DFT results

When anatase TiO2 with 1 Zn for Ti and 1 O vacancy in 16 formula units (lowest arrangement found, stress-free, space group Pm, the ideal anatase cell's axes a ≤ b, single domain at 0 K and fixed strain) is calculated with DFT (LDA) (remark: the same calculation in r2SCAN+rVV10 missed its lab check; the cell is polar, so this may be a frozen ferroelectric's response), the large-signal permittivity along b over ±1 MV/cm is 48.5, the induced dipole moment per unit volume along b at 1 MV/cm (dielectrically stiffer sense) is 4.18 μC/cm2, the energy stored per unit volume in a 1 MV/cm field along the stiffer of the ±b directions is 2.07 J/cm³, the P_ind along b at 1 MV/cm (softer field polarity) is 4.23 μC/cm2 and the energy storage density at 1 MV/cm along b, in the softer direction is 2.11 J/cm³.
We ran DFT-PBEsol on an anatase TiO2/GeO2 (001) superlattice (2 and 2 cation planes in turn, stress-free, space group P21/m, the ideal anatase cell's axes a ≤ b, single domain at 0 K and fixed strain) (remark: the same calculation in r2SCAN+rVV10 missed its lab check) and found that its out-of-plane dielectric constant between fields of ±1 MV/cm is 13.2, its field-induced out-of-plane polarization at 1 MV/cm is 1.08 μC/cm2 and its out-of-plane ESD at 1 MV/cm is 0.54 J/cm³.